SG4 predicts that Ca6Si2O in Fm-3m has a bulk modulus B of 47 GPa.
MACE-MPA-0 (machine-learned potential) gives ZnInGaTeS3 in P1 a bulk modulus B of 40 GPa.
DFT (PBEsol) predicts that Ru2PtAl3 in P4/mmm has a bulk modulus B of 215 GPa.
MACE-MPA-0 (machine-learned potential) gives Cd4ZnSTe4 in Cm a bulk modulus B of 39 GPa.
HSE06 hybrid DFT gives Sr2NiSi3 in Pmm2 a bulk modulus B of 69 GPa.
MACE-MPA-0+D3(BJ) (machine-learned potential) predicts that BaIrAsO6 in P312 has a bulk modulus B of 96 GPa.
DFT (PBEsol) predicts that Mg4S3O5 in R3 has a bulk modulus B of 95 GPa.
PET-MAD-S 1.6 (machine-learned potential) gives ordered Sr0.8Ba0.2S in I4/mmm a bulk modulus B of 51 GPa.
DFT (PBEsol) predicts that Zr2PdCu2 in I4/mmm has a bulk modulus B of 136 GPa.
PET-OMAD-S (machine-learned potential) predicts that Zr4GaGeC2 in P-6m2 has a bulk modulus B of 130 GPa.
SOGGA predicts that BaCoIn3 in Pm-3m has a bulk modulus B of 66 GPa.
DFT (PBEsol) predicts that MgLuZn in P-62m has a bulk modulus B of 63 GPa.